{"formula": "KBa4Sb3O", "sg": "I4/mcm", "case": "electrons", "xc": "r2SCAN + spin-orbit coupling", "remark": "The undoped crystal's own electrons and holes change the coefficient by 10 μV/K or more up to 10¹⁸ per cm³ at 900 K, and the second set's often at heavier doping and lower temperature too. Those values hang on the gap, and on giving electrons and holes the same relaxation time. r2SCAN usually makes a gap too narrow. HSE06 gives these bands a gap of 1.59 eV", "S at carrier concentration 1e+18 cm⁻³ and T = 600 K [uV/K]": -740, "S at carrier concentration 1e+19 cm⁻³ and T = 600 K [uV/K]": -541, "S at carrier concentration 1e+20 cm⁻³ and T = 600 K [uV/K]": -342, "S at carrier concentration 1e+21 cm⁻³ and T = 600 K [uV/K]": -134}
{"formula": "orthorhombic Ba4Se3Te", "sg": "Pmmm", "case": "p-type conduction", "xc": "HSE06 + spin-orbit coupling", "S at carrier concentration 1e+18 cm⁻³ and T = 600 K [uV/K]": 616, "S at carrier concentration 1e+19 cm⁻³ and T = 600 K [uV/K]": 420, "S at carrier concentration 1e+20 cm⁻³ and T = 600 K [uV/K]": 238, "S at carrier concentration 1e+21 cm⁻³ and T = 600 K [uV/K]": 94}
{"formula": "orthorhombic CuInSSe", "sg": "I212121", "case": "p-type conduction", "xc": "r2SCAN + spin-orbit coupling", "remark": "The undoped crystal's own electrons and holes change the coefficient by 10 μV/K or more up to 10¹⁸ per cm³ at 300 K, up to 10¹⁹ at 600 K and up to 10²⁰ at 900 K, and the second set's often at heavier doping and lower temperature too. Those values, of which some even have their sign reversed, hang on the gap, and on giving electrons and holes the same relaxation time. r2SCAN usually makes a gap too narrow. HSE06 gives these bands a gap of 0.97 eV", "S at carrier concentration 1e+18 cm⁻³ and T = 600 K [uV/K]": -104, "S at carrier concentration 1e+19 cm⁻³ and T = 600 K [uV/K]": 236, "S at carrier concentration 1e+20 cm⁻³ and T = 600 K [uV/K]": 298, "S at carrier concentration 1e+21 cm⁻³ and T = 600 K [uV/K]": 131}
{"formula": "NaCaSiO3(OH)", "sg": "P21", "case": "holes", "xc": "r2SCAN + spin-orbit coupling", "remark": "The holes are so heavy that they may hop rather than move in bands, which the calculation assumes", "S at carrier concentration 1e+18 cm⁻³ and T = 600 K [uV/K]": 822, "S at carrier concentration 1e+19 cm⁻³ and T = 600 K [uV/K]": 623, "S at carrier concentration 1e+20 cm⁻³ and T = 600 K [uV/K]": 425, "S at carrier concentration 1e+21 cm⁻³ and T = 600 K [uV/K]": 227}
{"formula": "tetragonal LiRh2Si2", "sg": "P4/mbm", "case": "n-type carriers", "xc": "r2SCAN + spin-orbit coupling", "remark": "The undoped crystal's own electrons and holes change the coefficient by 10 μV/K or more up to 10²¹ per cm³ at 300 K, up to 10²¹ at 600 K and up to 10²¹ at 900 K, and the second set's often at heavier doping and lower temperature too. Those values, of which some even have their sign reversed, hang on the overlap, and on giving electrons and holes the same relaxation time. HSE06 gives these bands no gap", "S at carrier concentration 1e+18 cm⁻³ and T = 600 K [uV/K]": 5, "S at carrier concentration 1e+19 cm⁻³ and T = 600 K [uV/K]": 5, "S at carrier concentration 1e+20 cm⁻³ and T = 600 K [uV/K]": 5, "S at carrier concentration 1e+21 cm⁻³ and T = 600 K [uV/K]": 2}
{"formula": "monoclinic Se2O5 (diselenium pentoxide)", "sg": "P21/c", "case": "p-type conduction", "xc": "r2SCAN + spin-orbit coupling", "S at carrier concentration 1e+18 cm⁻³ and T = 600 K [uV/K]": 735, "S at carrier concentration 1e+19 cm⁻³ and T = 600 K [uV/K]": 537, "S at carrier concentration 1e+20 cm⁻³ and T = 600 K [uV/K]": 340, "S at carrier concentration 1e+21 cm⁻³ and T = 600 K [uV/K]": 154}
{"formula": "tetragonal As4Cd2GeSn", "sg": "I-4", "case": "p-type conduction", "xc": "r2SCAN + spin-orbit coupling", "remark": "The undoped crystal's own electrons and holes change the coefficient by 10 μV/K or more up to 10¹⁸ per cm³ at 300 K, up to 10¹⁹ at 600 K and up to 10²⁰ at 900 K, and the second set's often at heavier doping and lower temperature too. Those values, of which some even have their sign reversed, hang on the gap, and on giving electrons and holes the same relaxation time. r2SCAN usually makes a gap too narrow. HSE06 gives these bands a gap of 0.39 eV", "S at carrier concentration 1e+18 cm⁻³ and T = 600 K [uV/K]": -36, "S at carrier concentration 1e+19 cm⁻³ and T = 600 K [uV/K]": 218, "S at carrier concentration 1e+20 cm⁻³ and T = 600 K [uV/K]": 181, "S at carrier concentration 1e+21 cm⁻³ and T = 600 K [uV/K]": 77}
{"formula": "triclinic Au2K2S4Sn", "sg": "P-1", "case": "p-type conduction", "xc": "HSE06 + spin-orbit coupling", "S at carrier concentration 1e+18 cm⁻³ and T = 600 K [uV/K]": 610, "S at carrier concentration 1e+19 cm⁻³ and T = 600 K [uV/K]": 412, "S at carrier concentration 1e+20 cm⁻³ and T = 600 K [uV/K]": 220, "S at carrier concentration 1e+21 cm⁻³ and T = 600 K [uV/K]": 62}
{"formula": "LiAlCl4", "sg": "P21/c", "case": "electrons", "xc": "r2SCAN + spin-orbit coupling", "S at carrier concentration 1e+18 cm⁻³ and T = 600 K [uV/K]": -494, "S at carrier concentration 1e+19 cm⁻³ and T = 600 K [uV/K]": -298, "S at carrier concentration 1e+20 cm⁻³ and T = 600 K [uV/K]": -124}
{"formula": "SrLaAlO4", "sg": "I4mm", "case": "holes", "xc": "HSE06 + spin-orbit coupling", "S at carrier concentration 1e+18 cm⁻³ and T = 600 K [uV/K]": 787, "S at carrier concentration 1e+19 cm⁻³ and T = 600 K [uV/K]": 589, "S at carrier concentration 1e+20 cm⁻³ and T = 600 K [uV/K]": 392, "S at carrier concentration 1e+21 cm⁻³ and T = 600 K [uV/K]": 200}
{"formula": "BaSnSi2O6", "sg": "Cmcm", "case": "electrons", "xc": "HSE06 + spin-orbit coupling", "S at carrier concentration 1e+18 cm⁻³ and T = 600 K [uV/K]": -624, "S at carrier concentration 1e+19 cm⁻³ and T = 600 K [uV/K]": -426, "S at carrier concentration 1e+20 cm⁻³ and T = 600 K [uV/K]": -235, "S at carrier concentration 1e+21 cm⁻³ and T = 600 K [uV/K]": -84}
{"formula": "monoclinic BiO4Sc", "sg": "P2/c", "case": "p-type conduction", "xc": "r2SCAN + spin-orbit coupling", "S at carrier concentration 1e+18 cm⁻³ and T = 600 K [uV/K]": 816, "S at carrier concentration 1e+19 cm⁻³ and T = 600 K [uV/K]": 618, "S at carrier concentration 1e+20 cm⁻³ and T = 600 K [uV/K]": 420, "S at carrier concentration 1e+21 cm⁻³ and T = 600 K [uV/K]": 227}
{"formula": "Si2Te3S", "sg": "Cm", "case": "holes", "xc": "HSE06 + spin-orbit coupling", "S at carrier concentration 1e+18 cm⁻³ and T = 600 K [uV/K]": 705, "S at carrier concentration 1e+19 cm⁻³ and T = 600 K [uV/K]": 507, "S at carrier concentration 1e+20 cm⁻³ and T = 600 K [uV/K]": 310, "S at carrier concentration 1e+21 cm⁻³ and T = 600 K [uV/K]": 124}
{"formula": "tetragonal BaGe2Mg2", "sg": "I4/mmm", "case": "p-type conduction", "xc": "r2SCAN + spin-orbit coupling", "remark": "The undoped crystal's own electrons and holes change the coefficient by 10 μV/K or more up to 10²⁰ per cm³ at 300 K, up to 10²¹ at 600 K and up to 10²¹ at 900 K, and the second set's often at heavier doping and lower temperature too. Those values, of which some even have their sign reversed, hang on the overlap, and on giving electrons and holes the same relaxation time. r2SCAN can close a real gap. HSE06 gives these bands no gap", "S at carrier concentration 1e+18 cm⁻³ and T = 600 K [uV/K]": -13, "S at carrier concentration 1e+19 cm⁻³ and T = 600 K [uV/K]": -13, "S at carrier concentration 1e+20 cm⁻³ and T = 600 K [uV/K]": -8, "S at carrier concentration 1e+21 cm⁻³ and T = 600 K [uV/K]": 21}
{"formula": "Bi12TiO20", "sg": "I23", "case": "electrons", "xc": "r2SCAN + spin-orbit coupling", "S at carrier concentration 1e+18 cm⁻³ and T = 600 K [uV/K]": -634, "S at carrier concentration 1e+19 cm⁻³ and T = 600 K [uV/K]": -436, "S at carrier concentration 1e+20 cm⁻³ and T = 600 K [uV/K]": -243, "S at carrier concentration 1e+21 cm⁻³ and T = 600 K [uV/K]": -78}
{"formula": "orthorhombic BaN8Si6", "sg": "Imm2", "case": "n-type carriers", "xc": "HSE06 + spin-orbit coupling", "S at carrier concentration 1e+18 cm⁻³ and T = 600 K [uV/K]": -656, "S at carrier concentration 1e+19 cm⁻³ and T = 600 K [uV/K]": -458, "S at carrier concentration 1e+20 cm⁻³ and T = 600 K [uV/K]": -263, "S at carrier concentration 1e+21 cm⁻³ and T = 600 K [uV/K]": -90}